DFT results

Task: estimate the r2SCAN result for Li2SrYF8 [I-4].
Answer: plasma energy 0.60 eV, root-mean-square Fermi velocity 0.42 ×10⁵ m/s, electrical resistivity times electron MFP 61.0 ×10⁻¹⁶ Ω m², lowest Drude plasma frequency 0.34 eV, ω_p,max 0.70 eV and resistivity × MFP along the best axis 45.9 ×10⁻¹⁶ Ω m²

Task: estimate the r2SCAN result for CrFe7 [Fm-3m].
Answer: DOS at E_F 0.78 per eV per atom

Q: What does r2SCAN+rVV10 shifted to the HSE06 gap give for C4H3N5 [P21/c]?
A: The index of refraction at 589 nm approximately perpendicular to the bc-plane is 1.61, the index of refraction along b at a wavelength of 589 nm is 1.91 and the n(589 nm) at 8° from c is 2.13.

Q: What does r2SCAN give for WPd4Pt4 [I4/mmm]?
A: The interband part of Im ε(ω) at a photon energy of 3 eV is 17 and the interband part of Im ε(ω) at a photon energy of 5 eV is 5.6.